Task: estimate the r2SCAN+rVV10 result for palladium(111)/Ta-terminated tantalum nitride (10−11) (tungsten carbide structure) (remark: this method failed its lab check).
Answer: ideal work of separation 5.04 J/m^2, work of adhesion (lesser of the work of separation and twice the metal surface energy) 3.78 J/m^2 and contact angle 0 °

Task: estimate the r²SCAN result for a crystalline rhodium/a-HfSiO4 stack (remark: a learned potential made the glass).
Answer: vacuum work function of the separated metal slab 5.107 eV and work of adhesion Wad for rigid separation 0.931 J/m^2